At the PBEsol ΔSCF on r2SCAN+rVV10 geometries level, a surface Ga atom (bonded to 3 N, and to C of the adsorbate; 0.1 Å above the adsorbate-free surface's top heavy atom; one of 2 alike) beside reacted AlMe3 (split into CH3Al (on Ga and N) and 2 × CH3 (on Ga)) on clean GaN(101̄0) (coverage 1.01 per nm²) (remark: its lab check passed, but had no case like this; its calibration, in a metal, may not carry over; other products may be lower) shows a core-level Ga 2p3/2 binding energy (from the vacuum level of the adsorbate-free surface, calibrated to one measured line) of 1121.52 eV.
According to r2SCAN molecular dynamics, the recoil ejection of W from the surface of initially clean W(110) surface with F at a coverage of 4.7 × 10¹⁴ cm⁻² (kick along the outward normal to the W atom, which has 10 W-W and 1 W-F bonds to the surface and lies 1.59 Å below the highest atom, 0.85 nm² cell at 0 K, one trajectory after a recoil of 11.67 eV) has a kinetic energy of the W along the normal (at 15.73 fs) of 10.28 eV, a kinetic energy of the W along the normal (at 33.07 fs) of 7.93 eV, a kinetic energy of the W along the normal (at 49.13 fs) of 6.50 eV, a kinetic energy of the W along the normal (at 72.01 fs) of 4.77 eV, a kinetic energy of the W along the normal (at 94.9 fs) of 3.40 eV and a kinetic energy of the W along the normal (at 124.32 fs) of 2.31 eV.
According to PBEsol on rescaled r2SCAN geometries, a free-standing 0.44 nm thick (110) film of Os2Al3 [I4/mmm] (2 atomic layers, 300 K, current along [1-10]) (remark: not checked against measurements) has a ballistic conductance per width of 2.47 G₀/nm, a ballistic conductance per cross-sectional area of 0.436 ×10¹⁵ S/m², a ratio to the bulk's ballistic conductance per area of 0.752 and a ratio to the bulk's conductivity (at the same constant relaxation time) of 0.293.
At the r²SCAN level, an O atom (bonded to 2 Ga and 1 Zn; 2.37 Å from the defect) at an O vacancy (charge +2; the missing O was bonded to 2 Ga and 1 Zn; nearest metals Ga at 1.8 Å, Zn at 2.5 Å, Ga at 2.6 Å, Ga at 2.7 Å and Ga at 3.4 Å) in amorphous gallium-zinc oxide (1:1 Ga:Zn) (remark: such values missed their lab check; a learned potential made the glass; includes a lasting rearrangement of the glass) shows a quadrupole coupling C_Q of ¹⁷O of 5.04 MHz and a field-gradient asymmetry η of 0.80.
At the r²SCAN level, the recoil ejection of AlF from the surface of initially clean Al(110) surface with F at a coverage of 13.3 × 10¹⁴ cm⁻² (kick along the outward normal to the group AlF as a whole with ligands that it shared with its neighbours, which has 1 Al-Al, 5 Al-F and 1 F-Al bonds to the surface and whose Al lies 2.37 Å below the highest atom, 0.90 nm² cell at 0 K) shows a length of its Al-Al bond to the surface (before the kick) of 2.85 Å, a mean length of its Al-F bonds to the surface (before the kick) of 1.83 Å, a length of its F-Al bond to the surface (before the kick) of 1.96 Å, a Al-F bond length within the group (before the kick) of 1.77 Å, a total Bader charge of the group (before the kick) of 1.71 e and a Bader charge of the kicked Al (before the kick) of 2.56 e.
According to RPBE//r2SCAN+rVV10, the reaction HCl(g) → Cl(surface) + 1/2 H2(g) on initially clean Si(111)-(2×2) adatom–rest-atom surface after adsorption of 1.3 Cl atoms per nm² (1.53 nm² cell) (remark: r2SCAN+rVV10 missed its lab check on metals) has a mean reaction energy (from zero up to this coverage) of -1.37 eV.
At the HSE06 level, an Os dopant on a Hf site in baddeleyite-type HfO₂ (charge -3, spin 1/2, about C1 symmetry, nucleus: O with 3 Hf at 2.05 to 2.14 Å, 3.21 Å from the atom with the most spin) (remark: this charge is never the stable one) shows a principal ¹⁷O hyperfine value (smallest in size) of -0.91 MHz, a principal ¹⁷O hyperfine value (middle in size) of -0.95 MHz, a principal ¹⁷O hyperfine value (largest in size) of -3.81 MHz and a core-polarization part of the isotropic ¹⁷O hyperfine coupling of 0.51 MHz.
According to RPBE//rev-vdW-DF2, the reaction Pt(CH3)3(Cp)* → Pt(CH3)2(Cp)* + CH3* on Si-terminated PtSi(011) (axes b < a < c) precovered with 5.7 Cl per nm² (1.58 nm² cell) (remark: the surface itself rearranges; it binds differently on the clean surface) has an energy of the transition state less that on the clean surface, both relative to the gas of 1.28 eV.
According to PBE0-D3(BJ) on r2SCAN+rVV10 geometries, one Ne atom in amorphous phase of InGaZnO₄ (at one cell's bottleneck, in a ring of 2 Ga, 1 In, 2 Zn and 5 O atoms, centred 0.91 Å from the nearest atom of the undisturbed glass, closest contact Ne to Zn 2.15 Å) (remark: not checked against measurements; a learned potential made the glass; bonds of the glass change; the top is approximate, as no saddle converged) has a barrier to permeation (highest point of the easiest path through the glass, relative to the free gas) of 2.18 eV and a barrier to diffusion (highest point of the easiest path through the glass, relative to the lowest site) of 1.52 eV.
At the RPBE//r2SCAN+rVV10 level, the reaction Cu* + 2 H(Me2amd)(g) → Cu vacancy holding 2 H + Cu(Me2amd)2(g) (Me2amd = N,N'-dimethylacetamidinate) at a top Cu atom (originally bonded to 3 O) on clean CuO(111) (1.39 nm² cell) (remark: r2SCAN+rVV10 missed its lab check on which materials etch; another spin state is close in energy; its electronic state is in doubt; r2SCAN+rVV10 distorts this crystal's cell) shows an overall reaction energy per atom removed of 0.38 eV.
At the rev-vdW-DF2 level, CH₃O adsorbed on a (211) iridium surface already carrying 1.6 acetylacetonate groups per square nanometer (1.82 nm² cell, acac: acetylacetonate) (remark: the layer has a lower arrangement that the search missed; the search may have missed a lower arrangement of the layer) shows a shortest bond from adsorbate O to surface Ir of 2.09 Å, a C-H bond length within the adsorbate of 1.10 Å and a C-O bond length within the adsorbate of 1.44 Å.
According to HSE06, the Ti–C complex (Ti(Ga)–C(O)) in monoclinic Ga₂O₃ (charge 0, spin 1/2, on the Ga site with 6 O at a mean 2.00 Å and the O site with 3 Ga at a mean 1.87 Å, about Cs symmetry, nucleus: Ti with 1 C at 1.91 Å and 5 O at 1.92 to 2.15 Å, part of the defect, 1.91 Å from the atom with the most spin) (remark: this charge is never the stable one) has a net spin on the atom (in its Voronoi cell) of 0.125 electrons, a net s spin on the atom (in its PAW sphere) of 0.001 electrons, a net p spin on the atom (in its PAW sphere) of 0.006 electrons and a net d spin on the atom (in its PAW sphere) of 0.110 electrons.
According to rev-vdW-DF2, an ordered monolayer of the phosphonic acid C12H27O3P (R-PO(OH)2 → RPO3H* + H*, R = dodecyl, H* on a surface anion) on clean MgO(100) surface (remark: not checked against measurements; a small difference, which magnifies errors; at one density or more, protons moved, so the layer isn't quite the equation's product; at one density or more, the molecules pull a cation off the surface, and may etch it) has a reaction energy per added molecule (on going from 3.79 to 4.55 per nm², negative if favourable) of -5.4 eV.
According to ωB97M-V//ωB97X-D3(BJ) (ωB97X-V for some structures), the post-reaction complex for the gas-phase ligand metathesis NiCl₂ + AlI₃ → NiClI + AlClI₂ (triplet) (remark: not checked against measurements) has an enthalpy at 298 K relative to the separated reactants of -196.2 kJ/mol.
At the HSE06-D3(BJ)//r2SCAN+rVV10 level, the reaction Hf(OCH3)2* + F* + Si(CH3)3(OCH3)(g) → Hf(OCH3)3* + SiF(CH3)3(g) at a top Hf atom (originally bonded to 6 F) on amorphous-phase HfF₄ (1.39 nm² cell) (remark: not checked against measurements; one site of one small amorphous model) shows a reaction energy of the ligand's uptake of -0.27 eV.
According to HSE06, a Ga vacancy near the interface of SiO2 on GaN(1-100) (6.3 Å into the GaN from interface 1, at a site bonded to 4 N) (remark: one site in one model; a broken-symmetry spin state; this method missed its lab check) has an effective correlation energy U (charge 0) of 0.73 eV.
At the r2SCAN on HSE06 geometries level, the F–Cl complex (F(O)–Cl(O)) in alpha-Al₂O₃ (charge +1, spin 1/2, about C1 symmetry, nucleus: Cl with 4 Al at 2.17 to 2.30 Å, part of the defect, 3.86 Å from the atom with the most spin) (remark: this charge is never the stable one) shows a quadrupole coupling eQVzz/h of ³⁵Cl of 15.2 MHz and a net spin on the atom (in its Voronoi cell) of 0.024 electrons.
According to optB86b-vdW on r2SCAN geometries, Os migration by the vacancy mechanism in TiAl3 [I4/mmm] (starting from Os on Al's site and a vacancy of Al, whose lowest pair has Os moved to Ti's site) (remark: the same calculation in r2SCAN missed its lab check) has an activation energy of diffusion at a fixed vacancy concentration of 0.86 eV.
At the r2SCAN+rVV10 level, the hafnium sulfide HfS₂ [P3̄m1, #164] (1T polytype, in shear on (0001) along [1-100], other stresses relaxed) (remark: the indices depend on the axes' setting, which may be turned 180° about c from the usual one) shows a strain normal to the plane (at 10.5% shear strain) of 1.4 % and a strain normal to the plane (at 14% shear strain) of 2.0 %.
According to HISS, a Ge dangling bond (backed by two Ge and one Si) near the interface of SiO2 on relaxed Si0.25Ge0.75(001) (0.5 Å into the Si0.25Ge0.75 from interface 2, total charge 0, reaction: Ge• + H2O → Ge-OH + H) (remark: one path at one site in one model; the released atom ends up bonded, not free; an end point may not be fully relaxed; more than one step, with one saddle converged; not checked against measurements) has an energy of the transition state relative to the neutral dangling bond alone and H2O in the gas of 1.94 eV.
At the HSE06 ΔSCF on r2SCAN+rVV10 geometries level, an S atom (bonded to 2 H, and to Ge of the surface) of intact adsorbed H2S on clean Ge(100)-p(2×2) surface with asymmetric dimers (coverage 0.78 per nm²) (remark: not checked against measurements; less sure, as electrons probably drifted into a level that the hole pulls down) shows a core-level S 2p3/2 binding-energy shift (relative to S bonded to 2 H in gaseous H2S) of -0.92 eV.
According to r2SCAN+rVV10, wurtzite AlN with Be on 25% of the cation sites and Sn on 25% of the cation sites (stress-free, one quasi-random Al24Be12Sn12N48 cell, uniform polarization reversal through the layered hexagonal structure) (remark: not checked against measurements) has a switching barrier of 300.4 meV per formula unit, an energy of the reversed state relative to the start, with the dopants left in place of 8.1 meV per formula unit and a spontaneous polarization (half the charge switched along c) of 131.9 μC/cm².
At the r2SCAN + transition-state theory with a kT/h prefactor level, an N dangling bond (backed by two Si) near the interface of nitrided SiO2 on Si(001) (1.9 Å into the amorphous SiO2 from interface 2, total charge +1, reaction: N-H → bare N + H on a nearby anion) (remark: one path at one site in one model; a carrier stays in the bands, so the reacting atoms have another charge; not checked against measurements) shows a log10 of the zero-point-corrected forward rate per second (at 125 °C) of -25.1, a log10 of the zero-point-corrected forward rate per second (at 400 °C) of -9.3, a log10 of the zero-point-corrected reverse rate per second (at 125 °C) of 6.4 and a log10 of the zero-point-corrected reverse rate per second (at 400 °C) of 9.3.
According to HSE06 on r2SCAN+rVV10 geometries, hexagonal 2H-MoS₂ (P63/mmc) with S sites 2.08% occupied by Te (7.7×10²⁰ dopants/cm³) (bulk layered crystal, periodic array of neutral dopants, at the undoped r2SCAN+rVV10 lattice, no spin-orbit coupling) (remark: not checked against measurements) has a shift of the valence band edge on doping (aligned at the host's cores) of 0.012 eV, a spectral weight kept by the valence band edge of 99 %, a share of the valence band edge on Te of 0.7 %, a shift of the conduction band edge on doping (aligned at the host's cores) of -0.031 eV, a spectral weight kept by the conduction band edge of 94 % and a share of the conduction band edge on Te of 2.3 %.